Simulation summary

According to MACE-MPA-0 (machine-learned potential), the neutral Ge self-interstitial in GeSi3 (P3m1, No. 156) (in the germanium-rich limit, using a cell of 36 atoms) has a ΔE_f of 3.24 eV. According to SevenNet-0 (machine-learned potential), a neutral missing Te atom (site 1 of 6) in BaZrTe6 (Amm2, No. 38) (vs. pure elements, 32 atoms/cell) (remark: doubtful: it includes the strain energy of another functional's geometry) has a ΔE_f of -0.11 eV. At the PET-OMat-S (machine-learned potential) level, neutral antisite K on the Na sublattice in KNaLi2Se2 (P4mm, No. 99) (vs. pure elements, 24 atoms/cell) shows a ΔE_f of -0.19 eV. At the PBE level, a neutral As vacancy in GaAlNAs (R3m) (28-atom cell, from the pure elements) shows a ΔE_f of -0.52 eV.